Simulation summary

* SiGe (P2$_{1}$/m, No. 11), -2.4% biaxial strain in the (001) plane: B3LYP calculated direct gap E$_{g}$,dir 1.395 eV